{"formula": "monoclinic Y6Sb3AsSe2", "sg": "C2/m, no. 12", "xc": "r2SCAN+rVV10", "Y 4d projected DOS at the Fermi level (states/eV per Y atom)": 0.45, "Sb 5s projected DOS at the Fermi level (states/eV per Sb atom)": 0.003, "Sb 5p projected DOS at the Fermi level (states/eV per Sb atom)": 0.091, "As 4s projected DOS at the Fermi level (states/eV per As atom)": 0.004, "As 4p projected DOS at the Fermi level (states/eV per As atom)": 0.066, "Se 4p projected DOS at the Fermi level (states/eV per Se atom)": 0.054}
{"formula": "K2SrIn7", "sg": "Cmcm", "xc": "r²SCAN", "Sr 4d projected DOS at the Fermi level (states/eV per Sr atom)": 0.24, "In 5s projected DOS at the Fermi level (states/eV per In atom)": 0.030, "In 5p projected DOS at the Fermi level (states/eV per In atom)": 0.26}